Computed values

Within ωB97X-D3(BJ), the gas-phase oxidative addition Ir(hfac)(CO)2 + N2H4 → Ir(hfac)(NH2)2(CO)2 (hfac: hexafluoroacetylacetonate) is found to have a Hirshfeld charge on the Ir in the product of 0.34 e.
the gas-phase oxidative addition Ir(MeCp) + SiHCl3 → IrH(SiCl3)(MeCp) was studied in ωB97X-D3(BJ) (remark: an atom bridges the metal and another atom in the product), where its Hirshfeld charge on the Ir in the product equals 0.00 e.